## bixbyite In2O3 (Ia-3), Co on In's site, charge 0, spin 2, on the In site with 6 O at a mean 2.18 Å, about S6 symmetry, nucleus: O with 4 In at 2.14 to 2.21 Å, 4.52 Å from the atom with the most spin, mean of 6 alike
r2SCAN on HSE06 geometries results
remark: in a test radical the isotropic part was over 25% off the all-electron value
isotropic ¹⁷O hyperfine coupling a: -0.56 MHz
axial ¹⁷O hyperfine coupling b (A∥ = a + 2b): -0.36 MHz

## adsorbed CH4 on β-Ga2O3(010) after fluorination to 2.9 terminal plus 8.7 bridging F per nm², coverage 0.73 per nm², intact
r2SCAN+rVV10 results
remark: the surface is metastable, as it has a lower form
shortest nonbonded distance from adsorbate H to surface Ga: 2.40 Å
largest change in C-H bond length on adsorption: 0.009 Å

## the aqueous cleavage of the Si-B bond of SiH2(OH)-BH3⁻ (a cluster model of boron-doped silicon) by OH⁻, 3 further explicit waters, etchant at 1 mol/L, direct path with no adduct
ωB97M-V/C-PCM//B3LYP-D4 results
remark: this method missed its lab check; the change with temperature is unreliable; continuum solvation is poor at so high a charge
log10 of the Eyring rate per bond in s⁻¹ (80 °C, 1 mol/L of etchant): -13.1

## gaseous hafnium tetrafluoride (HfF4), Hf atom (bonded to 4 F), isolated molecule
HSE06 ΔSCF on r2SCAN+rVV10 geometries results
remark: its lab check passed, but lacked some of these elements; less sure for a transition metal in a compound
core-level Hf 4f7/2 binding-energy shift (relative to Hf bonded to 4 Cl in gaseous HfCl4): 1.01 eV

## anatase titanium dioxide (I41/amd), substitutional copper on the titanium site, charge 0, spin 3/2, about C2v symmetry, nucleus: Cu with 6 O at 1.96 to 2.02 Å, part of the defect and with the most spin
DD-PBE0 on HSE06 geometries results
remark: not checked against measurements; a lower, rearranged state exists
quadrupole coupling eQVzz/h of ⁶³Cu: -8.31 MHz

## wurtzite aluminum nitride (P63mc), substitutional lanthanum on the aluminum site
HSE06 results
remark: less sure for a partly filled d or f shell; the host's gap may be too narrow
transition level above valence band (+1/0): 0.58 eV
transition level below conduction band (+1/0): 5.02 eV

## delta-titanium nitride, substitutional yttrium on the titanium site
PBEsol results
remark: not checked against measurements
relaxation volume: 9.1 Å³
slope of the formation energy with tensile biaxial strain in the (001) plane: -273 meV/%
slope of the formation energy with tensile strain under uniaxial stress along [100]: -114 meV/%

## beta-silicon nitride (P63/m), substitutional iron on the silicon site, charge 0, spin 2, about Cs symmetry, nucleus: Si with 4 N at 1.71 to 1.74 Å, 3.08 Å from the atom with the most spin, mean of 6 alike
DD-PBE0 on HSE06 geometries results
remark: the ground state is unsure
net spin on the atom (in its Voronoi cell): 0.013 electrons

## polar dissociation of an isolated GeF2(OH) molecule to GeF(OH)⁺ and F⁻ by electron impact
ωB97M-V//ωB97X-D3(BJ) results
remark: not checked against measurements
thermochemical threshold energy at 0 K: 10.12 eV

## gas-phase reaction MoOCl4 + Si(OOH)(OSiH3)3 → MoO(OOSi(OSiH3)3)Cl3 + HCl, second reactant: a molecular model of a hydroperoxide; surface modeled: silica
PBE0-D3(BJ)//ωB97X-D3(BJ) results
remark: not checked against measurements; the new group bends back onto the metal, which a surface may not allow
reaction enthalpy at 298 K: -31.5 kJ/mol

## aqueous reaction of HF with Si(OH)3–NHSiH3 (a molecular model of silicon nitride) to cleave the Si–N linkage, 3 further explicit waters, etchant at 1 mol/L, associative path
LC-ωPBE-D3(BJ)/SMD//B3LYP-D4 results
remark: this method missed its lab check
Gibbs energy of the reactant complex relative to the separated reactants (25 °C): 19.7 kJ/mol
Gibbs energy of the first transition state relative to the separated reactants (Si-F forms, 25 °C): 49.3 kJ/mol
Gibbs energy of the intermediate relative to the separated reactants (adduct, 25 °C): -11.3 kJ/mol
Gibbs energy of the second transition state relative to the separated reactants (Si-N breaks, 25 °C): 2.3 kJ/mol
Gibbs energy of the product complex relative to the separated reactants (25 °C): -32.6 kJ/mol

## equilibrium in water between reactants [Ge(HO2)(OH)4]⁻ + H2O2 and products [Ge(HO2)2(OH)3]⁻ + H2O, ligand, in any protonation state: peroxide
r2SCAN-D4/SMD//B3LYP-D4 with 12 explicit outer waters results
remark: not checked against measurements, and ωB97M-V/SMD's mean absolute error on binding constants is 1.8 log units
log10 of the equilibrium constant at 25 °C: 0.2

## wurtzite AlN with Gd on 8.33% of the cation sites, (0001) film at +1% biaxial strain, one quasi-random Al44Gd4N48 cell
r2SCAN+rVV10 results
volume per cation site: 22.18 Å³
c/a ratio: 1.562
mean internal parameter u: 0.3871
mean in-plane stress (positive if tensile): 4.0 GPa

## Cl in place of one Si atom 1.5 Å below the Si-terminated IrSi(011) surface, axes b < a < c
r2SCAN+rVV10 on rescaled rev-vdW-DF2 geometries results
remark: the same calculation in rev-vdW-DF2 missed its lab check on pure metals; metastable, as the impurity lies over 1 eV lower away from the site; reference state: a whole plane shifted sideways, so it may depend on the slab's size
segregation energy (from the like site 4.5 Å deep, negative if this site is favored): -0.11 eV

## hydroxylated monoclinic HfO2(-111) surface (2.3 terminal OH/nm², 2.3 bridging OH/nm²), surface O atom (bonded to 3 Hf, and to Mo of the adsorbate; 1.1 Å below the adsorbate-free surface's top heavy atom) beside intact adsorbed MoF6, coverage 0.76 per nm²
PBEsol ΔSCF on r2SCAN+rVV10 geometries results
remark: its lab check passed, but had no case like this; partly dissociated, with a bond stretched by over 18%
core-level O 1s binding energy (from the vacuum level of the adsorbate-free surface, calibrated to one measured line): 536.11 eV
core-level O 1s binding-energy shift (relative to the substrate's own line): 0.76 eV

## conversion of hexafluoroacetylacetonate and NH3 to hexafluoroacetylacetone (enol) and NH2 on iridium (211) (all species adsorbed), Hhfac: hexafluoroacetylacetone (enol), hfac: hexafluoroacetylacetonate
optB88-vdW//rev-vdW-DF2 results
remark: not checked against measurements
reaction energy (each species adsorbed separately): -0.18 eV